With PBEsol on r2SCAN geometries, we obtain for a single Au impurity atom in fluorosilicate glass (FSG) (SiOF) with 7% F (E_F halfway between the valence and conduction band edges) (remark: not checked against measurements; the glass is a bond-switching model) a most stable charge state of 1 e.

Calculations on H/Re(0001) (single adatom) with r2SCAN+rVV10 (remark: this method missed its lab check on barriers) yield a hopping diffusion barrier in the easiest direction of 0.219 eV.

With PBEsol + non-self-consistent spin-orbit coupling on rescaled r2SCAN geometries, we obtain for a free-standing 1.08 nm thick (100) film of PtAl2 [Fm-3m] (7 atomic layers, both faces Al-terminated, 300 K, current along [011]) (remark: not checked against measurements) a ballistic conductance per width of 7.13 G₀/nm, a ballistic conductance per cross-sectional area of 0.511 ×10¹⁵ S/m², a ratio to the bulk's ballistic conductance per area of 0.597 and a ratio to the bulk's conductivity (at the same constant relaxation time) of 0.433.

With r²SCAN, we obtain for Li+P co-substituted AlN in the zinc blende structure (cation site fractions: Li 12.5%, P 12.5%) (fully relaxed, single Al36Li6P6N48 SQS) (remark: not checked against measurements) a lattice constant a of 4.345 Å.

With LAK with a full core hole on r2SCAN geometries, we obtain for an O atom (neighbours Ga at 1.85 Å (which has 4 O), Ga at 1.90 Å (5 O), In at 2.10 Å (6 O); 2.37 Å from the defect) at an O vacancy (charge +2; the missing O was bonded to 1 In and 2 Ga; nearest metals In at 2.3 Å, Ga at 2.5 Å, Ga at 2.9 Å, Ga at 3.1 Å and Ga at 3.3 Å) in amorphous indium gallium oxide with an atomic In:Ga ratio of 1:5 (convolved with a 1 eV broadening function, energies calibrated on the observed peak of ZnO) (remark: not checked against measurements; a learned potential made the glass; includes a lasting rearrangement of the glass) a peak cross-section of the O K-edge absorption (1st of 5 peaks) of 0.81 Mb, a peak cross-section of the O K-edge absorption (2nd of 5 peaks) of 0.79 Mb, a peak cross-section of the O K-edge absorption (3rd of 5 peaks) of 0.81 Mb, a peak cross-section of the O K-edge absorption (4th of 5 peaks) of 0.63 Mb and a peak cross-section of the O K-edge absorption (5th of 5 peaks) of 0.56 Mb.

With r²SCAN, we obtain for Be on N's site in MoN [Pnma] (rich limits set by the pure elements or spontaneous vacancies, ignoring other compounds) (remark: not checked against measurements; the perfect host can distort, which makes this less sure) a solution energy (Mo-rich, Be from bulk Be) of 2.25 eV and a solution energy (N-rich, Be from bulk Be) of 3.28 eV.

With DD-r2SCAN, we obtain for the Au(Zn) defect in zinc-blende ZnSe [F-43m, cubic] (spin state with total moment 1 μB for defect charge 0 and 0 μB for defect charge -1) (remark: such values missed their lab check) a relaxation energy (charge 0, from the geometry of charge -1) of 0.21 eV, a Huang Rhys factor (charge 0, from the geometry of charge -1) of 17, an effective phonon energy (charge 0, along the 0/-1 configuration coordinate) of 10 meV, a relaxation energy (charge -1, from the geometry of charge 0) of 0.24 eV, a Huang Rhys factor (charge -1, from the geometry of charge 0) of 18 and an effective phonon energy (charge -1, along the 0/-1 configuration coordinate) of 11 meV.

Calculations on the etch step (*NH)2(*O)Si(OH) + HF(g) + H2O(g) → (*NH)2(*O)SiF + H2O(g) + H2O(g) (HF replacing OH, with H2O as the proton's relay) on Si2N2O (amorphous, surface groups per nm²: 1.7 NH2, 3.4 OH, 3.4 NH) (at the Si atom initially bonded to two O (1.62, 1.66 Å) and two N (1.70, 1.73 Å), 1.62 Å bond cleaved, 1.18 nm² surface cell) with r2SCAN+rVV10 (remark: not checked against measurements; one patch of a glass that a learned potential made; one site of one small amorphous model; the surface is metastable, as it has a lower form) yield a co-adsorption energy of both molecules before reaction (negative if bound) of -1.68 eV.

Calculations on the P(Al) defect in cubic ordered In0.25Al0.75As [P-43m, cubic] (atomically ordered alloy) with HSE06 (remark: a charge may not be stable) yield a transition level above valence band (-1/-2) of 2.10 eV and a transition level below conduction band (-1/-2) of 0.05 eV.

With HSE06 on r2SCAN geometries, we obtain for the F-43m phase of AlAs with Ge-for-As substitution at 6.25% of the As positions (doping level 1.4×10²¹ cm⁻³) (neutral dopants in a periodic supercell, undoped r2SCAN lattice parameters, without SOC) (remark: not checked against measurements) a shift on doping of the lowest level into which the conduction band edge splits of 0.046 eV, a spectral weight of the lowest level into which the conduction band edge splits of 66 %, a shift on doping of the second-lowest level into which the conduction band edge splits of 0.096 eV and a spectral weight of the second-lowest level into which the conduction band edge splits of 33 %.

With r²SCAN, we obtain for an extra Mo atom in amorphous Sc2O3 (charge +1, Fermi level at mid-gap, mean over cells' lowest sites) (remark: not checked against measurements; a learned potential made the glass; charge or spin leaves the guest in some cells) a solution energy (against bulk Mo) of 2.49 eV and a solution energy (against a free Mo atom) of -3.12 eV.

Calculations on niobium interstitial in amorphous Ru50Zr50 (largest-void insertion with ionic relaxation, mean of the per-site values) with RPBE on r2SCAN geometries (remark: not checked against measurements; a learned potential made the glass) yield a solution energy (against bulk Nb) of 0.57 eV.

Calculations on F on O's site next to W on Hf's site in HfZrO4 [Pc] (polar orthorhombic phase, Hf and Zr in alternate (001) planes, charge 0, spin 3/2, on the O site with 2 Hf and 1 Zr at a mean 2.11 Å, about C1 symmetry, nucleus: Zr with 7 O at 2.04 to 2.25 Å, 3.35 Å from the atom with the most spin) with HSE06 (remark: hardly checked against measurements for such a metal; the isotropic part lacks core polarization) yield an axial ⁹¹Zr hyperfine coupling b (A∥ = a + 2b) of 0.30 MHz.

With rev-vdW-DF2, we obtain for Mo_int inside the layer in free-standing MoSi2N4 monolayer (remark: the same atoms are lower as another defect; not checked against measurements) a binding energy of the free neutral atom to the sheet (positive if bound) of -1.25 eV.

With PBEsol on HSE06 geometries, we obtain for P(C)-P(Si) in 4H-SiC (4H polytype, charge +1, spin 1/2, on the hexagonal site of C and the quasi-cubic site of Si, about Cs symmetry, nucleus: C with 4 Si at 1.88 to 1.89 Å, 4.49 Å from the atom with the most spin, mean of 2 alike) (remark: this charge is never the stable one) an isotropic ¹³C hyperfine coupling a of 19.6 MHz, an axial ¹³C hyperfine coupling b (A∥ = a + 2b) of 0.66 MHz and a net spin on the atom (in its Voronoi cell) of 0.009 electrons.

With optB88-vdW//rev-vdW-DF2, we obtain for CH2CH2NH2 on the mixed cobalt/silicon-terminated CoSi2 (110) surface (remark: the same calculation in rev-vdW-DF2 missed its lab check) a formation energy (against CH4(g), NH3(g) and H2(g)) of 0.53 eV.

Calculations on Ba on Al's site in GaAl7N8 [Cm] (an ordered alloy, on the 2a site with 4 N neighbours at a mean 1.90 Å) with DD-RSH-CAM yield a distance from the Ba atom to its nearest neighbour, N (charge 0) of 2.36 Å, a displacement of the Ba atom from the lattice site (charge 0) of 0.18 Å, a distance from the Ba atom to its nearest neighbour, N (charge -1) of 2.39 Å and a displacement of the Ba atom from the lattice site (charge -1) of 0.12 Å.

With HSE06, we obtain for Ba on Ga's site in GaAl3P4 [P-43m] (an ordered alloy) (remark: not checked against measurements) a transition level above valence band (+1/0) of 0.44 eV, a transition level below conduction band (+1/0) of 1.87 eV, a transition level above valence band (0/-1) of 0.94 eV and a transition level below conduction band (0/-1) of 1.36 eV.

Calculations on the Si–Si cleavage step in silicon wet etching by aqueous HF2⁻ with NH4⁺ (cluster model SiF3-SiH3) (3 additional explicit water molecules, 1 M preassociated etchant, associative pathway) with B3LYP-D4/C-PCM (remark: this method missed its lab check) yield a Gibbs energy rise at 25 °C (between the two points that set ωB97M-V's barrier) of 84.6 kJ/mol.

With detailed balance with unit sticking on r2SCAN+rVV10//rev-vdW-DF2, we obtain for CF2O(ads) on Ir(100) (remark: the same calculation in rev-vdW-DF2 missed its lab check on binding energies) a log10 of the desorption rate constant in s⁻¹ (200 °C) of 7.9, a log10 of the desorption rate constant in s⁻¹ (300 °C) of 9.4 and a log10 of the desorption rate constant in s⁻¹ (400 °C) of 10.5.

Calculations on the reaction CH2C(O)CHCCH* → CH2CCHCCH* + O* on Al/Ir-terminated IrAl(110) precovered with 11.7 Al per nm² (1.02 nm² cell) with r2SCAN+rVV10//rev-vdW-DF2 (remark: the same calculation in rev-vdW-DF2 missed its lab check on clean surfaces' barriers; the surface itself rearranges) yield an activation barrier from the adsorbed reactant of 1.45 eV.

Calculations on the gas-phase dissociative electron attachment e⁻ + Sn(OH)(iPr-amd) → Sn(OH)⁻ + iPr-amd (iPr-amd: N,N'-diisopropylacetamidinato) with B2GP-PLYP-D3(BJ)//ωB97X-D3(BJ) (remark: not checked against measurements) yield a thermochemical threshold energy at 0 K of 2.99 eV.

Calculations on Zr on Si's site at the 90° Shockley partial in Si [Fd-3m] (Burgers vector 1/6⟨112⟩, line along ⟨110⟩, glide plane (111), core structure: glide set, with the single-period reconstruction, one defect per 15.4 Å of line) with r²SCAN (remark: this method missed its lab check) yield a binding energy to the dislocation (positive if they attract, Fermi level 0.08 eV above the valence band) of 1.99 eV and a binding energy to the dislocation (positive if they attract, Fermi level 0.59 eV above the valence band) of 1.99 eV.

With r2SCAN+rVV10//rev-vdW-DF2, we obtain for atomic P adsorbed on the Al/Cu-terminated (001) surface of η2-CuAl (axis setting b < c < a) (surface cell area 1.23 nm²) (remark: not checked against measurements) a mean formation energy per adsorbate (0.8 per nm², against PH3(g) and H2(g)) of -1.37 eV, a mean formation energy per adsorbate (2.4 per nm², against PH3(g) and H2(g)) of -1.25 eV, a mean formation energy per adsorbate (4.1 per nm², against PH3(g) and H2(g)) of -1.17 eV and a mean formation energy per adsorbate (4.9 per nm², against PH3(g) and H2(g)) of -1.16 eV.

With DD-PBE0 on HSE06 geometries, we obtain for Ga(Al)-Y(Al) in alpha-Al2O3 (charge state -1, total spin 1/2, approximate point group C1) (remark: this charge is never the stable one) a net spin on all the Al atoms of 0.03 electrons, a net spin on all the Ga atoms of 0.42 electrons, a net spin on all the O atoms of 0.48 electrons and a net spin on all the Y atoms of 0.07 electrons.

With HSE06 on r2SCAN geometries, we obtain for Si3Ge (P-4m2) with Cd on 2.08% of the Si sites (7.5×10²⁰ cm⁻³) (ordered alloy, periodic array of neutral dopants, site beside 2 Si and 2 Ge, at the undoped r2SCAN lattice, site symmetry mm2, no spin-orbit coupling) (remark: not checked against measurements; another form is close in energy, and other methods may prefer it) a Fermi level below the valence band edge (undoped host with as many holes in jellium) of 0.446 eV.

With r²SCAN, we obtain for an In atom (bonded to 5 O; 3.66 Å from the defect) at an O vacancy (charge +2; the missing O was bonded to 2 In and 2 Zn; nearest metals Zn at 2.2 Å, In at 2.5 Å, Zn at 2.6 Å, In at 2.7 Å and Zn at 3.6 Å) in In-Ga-Zn oxide (amorphous, 3:1:1 metal atomic ratio) (remark: not checked against measurements; a learned potential made the glass; without the cell's charged background, about 0.2 eV higher per unit of positive charge; with the core hole its sign may differ) an initial-state In 1s binding-energy shift (relative to its element's mean in the defect-free film) of 0.13 eV and an initial-state In 1s binding-energy shift (relative to the same atom without the defect) of 0.12 eV.

With DD-r2SCAN, we obtain for Cl(O)-Cl(O) in cuprite Cu2O (lowest-energy configuration for each charge state) (remark: not checked against measurements) a lowest principal value of the elastic dipole (positive if it expands the crystal) (charge 0) of -9.3 eV, a middle principal value of the elastic dipole (positive if it expands the crystal) (charge 0) of -5.1 eV and a highest principal value of the elastic dipole (positive if it expands the crystal) (charge 0) of -1.8 eV.

With binary-encounter-Bethe (BEB) theory on G0W0 levels//ωB97X-D3(BJ), we obtain for gaseous HfCl2(NH2) (name: amidodichlorohafnium) (remark: not checked against measurements) a peak total electron-impact ionization cross section of 14.5 Å² and an electron energy at the peak of the ionization cross section of 68 eV.

Calculations on thermal ALD of Cu on Cu(111) from Cu(hfac)(cod), then O2, then H2 (doses: 10 Pa for 2 s then 100 Pa for 10 s then 100 Pa for 10 s, with 5 s purges, cod: 1,5-cyclooctadiene, hfac: hexafluoroacetylacetonate) with a mean-field microkinetic model on optB88-vdW//rev-vdW-DF2 (worse than guessing on published processes) (remark: this model missed its lab check; the precursor already loosens a ligand as it lands; the model has no sink for the precursor's carbon, so any that stays limits growth; no sign that the precursor is stable; saturation is unsure, as dense layers rebuild the surface; near this end, growth that counts as self-limited may still rise with the dose) yield a highest temperature of the ALD window (scanned from 50 to 400 °C) of 400 °C.

With r2SCAN ΔSCF, we obtain for a Si atom (bonded to 3 O at 1.61 to 1.71 Å and 1 Si at 2.46 Å; 1.5 Å from the defect's centre; 3.0 Å into the amorphous SiO2 from the electrode's outer plane) at an O vacancy (3.9 Å into the amorphous SiO2 from the electrode's outer plane) in a stack of TiN(001)/a-SiO2/TiN(001) MIM structure with 1.7 added oxygen atoms per nm² (remark: atoms' shifts narrowly missed their lab check; one small model of the interface; the frozen core made Si's shifts 12% too large in test molecules) a core-level Si 2p binding-energy shift (relative to the same atom without the defect) of -0.75 eV.

Calculations on the etch step *OH + *OH → *O + H2O(g) (H2O forming from OH and a neighbouring OH; once the site has reacted with 2 HF) on bare monoclinic ZrO2(-111) (1.33 nm² cell) with ωB97M-V//r2SCAN+rVV10 (remark: not checked against measurements; a better way to the gas may need less) yield a desorption energy of the gaseous product of 1.84 eV.